Calculated properties

Task: estimate the r2SCAN result for Ti₂AuIn (space group No. 123).
Answer: minimum Au–In interatomic distance 2.89 Å and Ti–Ti nearest-neighbor distance 2.89 Å

Task: estimate the r2SCAN+U result for Ba₂Cu₂AmNbO₈ (space group No. 123).
Answer: minimum Nb–O interatomic distance 1.96 Å, minimum Cu–O interatomic distance 1.99 Å, minimum Am–O interatomic distance 2.47 Å and minimum Ba–O interatomic distance 2.83 Å

Task: estimate the r2SCAN result for MnFe₂AuN (space group No. 123).
Answer: minimum Fe–N interatomic distance 1.93 Å, minimum Mn–N interatomic distance 2.04 Å and minimum Mn–Au interatomic distance 2.72 Å

Task: estimate the r2SCAN+rVV10 result for C₆H₆AgLiN₄ (space group No. 14).
Answer: minimum C–H interatomic distance 1.09 Å, minimum C–N interatomic distance 1.15 Å, minimum Li–N interatomic distance 2.00 Å and minimum Ag–C interatomic distance 2.04 Å

Q: What does r2SCAN+rVV10 give for Na₂MnCrTe₄ (space group No. 10)?
A: The minimum Cr–Te interatomic distance is 2.76 Å, the minimum Mn–Te interatomic distance is 2.81 Å and the minimum Na–Te interatomic distance is 3.17 Å.

Q: What does r2SCAN give for Mn₃Rh₃Se₈ (space group No. 166)?
A: The minimum Mn–Se interatomic distance is 2.49 Å and the minimum Rh–Se interatomic distance is 2.50 Å.

Task: estimate the r2SCAN+rVV10 result for Sr5In2Bi6 (space group Pbam).
Answer: minimum In–Bi interatomic distance 2.95 Å, Bi–Bi nearest-neighbor distance 3.07 Å and minimum Sr–Bi interatomic distance 3.36 Å

Q: What does r2SCAN+U+rVV10 give for KPbCo2Br8 (space group R-3)?
A: The minimum Co–Br interatomic distance is 2.35 Å, the minimum Pb–Br interatomic distance is 2.93 Å and the minimum K–Br interatomic distance is 3.70 Å.

Q: What does r2SCAN+U give for Cs₂Cu₃CoF₁₂ (space group No. 12)?
A: The minimum Co–F interatomic distance is 1.84 Å, the minimum Cu–F interatomic distance is 1.90 Å and the minimum Cs–F interatomic distance is 3.02 Å.

Q: What does r2SCAN give for Sr2AuGa7 (space group P4mm)?
A: The Ga–Ga nearest-neighbor distance is 2.53 Å, the minimum Au–Ga interatomic distance is 2.57 Å and the minimum Sr–Ga interatomic distance is 3.33 Å.

Task: estimate the r2SCAN result for Ba₃CuPtO₆ (space group No. 15).
Answer: minimum Cu–O interatomic distance 1.99 Å, minimum Pt–O interatomic distance 2.04 Å and minimum Ba–O interatomic distance 2.60 Å

Task: estimate the r2SCAN+rVV10 result for BaRe₂O₈ (barium perrhenate) (space group No. 164).
Answer: minimum Re–O interatomic distance 1.71 Å and minimum Ba–O interatomic distance 2.66 Å